Simulation summary

Within hybrid DFT (HSE06), Re on Si's site in alpha-quartz SiO2 (P3221) (in its lowest form at each charge) (remark: the supercell may bias an open shell's anisotropy; not checked against measurements) is found to have a defect level E(+2/+1) − Ev, hydrostatic strain with ΔV/V₀ = -1.5% of 1.561 eV, a defect level E(+2/+1) − Ev, hydrostatic strain with ΔV/V₀ = +1.5% of 1.527 eV, a Fermi level above EV at which the stable charge state changes between +2 and +1, with -2% biaxial strain in the (001) plane of 1.621 eV, a Fermi level above EV at which the stable charge state changes between +2 and +1, with +2% biaxial strain in the (001) plane of 1.437 eV, an ε(+2/+1) − E_VBM for the lowest-energy orientation under [100] uniaxial stress at -1% strain of 1.552 eV and an ε(+2/+1) − E_VBM for the lowest-energy orientation under [100] uniaxial stress at +1% strain of 1.502 eV.

Within hybrid DFT (HSE06), the complex formed by a Mg-for-In substitution and an O vacancy in c-diindium trioxide (charge +2, spin 1/2, on the In site with 6 O at a mean 2.19 Å, about C1 symmetry, nucleus: In with 5 O at 2.10 to 2.21 Å, 2.61 Å from the atom with the most spin) (remark: the isotropic part lacks core polarization) is found to have an indium-115 isotropic HFC constant of -154 MHz and a ¹¹⁵In dipolar hyperfine coupling T (A∥ = A_iso + 2T) of 1.10 MHz.

Within HSE06-D3//r2SCAN+rVV10, MoOCl₄ on hydroxylated α-Al₂O₃(0001) with 15.3 bridging OH per nm² (non-dissociative adsorption, θ = 0.73 nm⁻²) (remark: not checked against measurements; a bond of the surface opens) is found to have an adsorption energy (negative if bound) of -1.07 eV.

Within rev-vdW-DF2, Cl on As's site in free-standing monolayer arsenene (buckled honeycomb) is found to have a stable defect charge q (EF = midgap) of 0.00 e.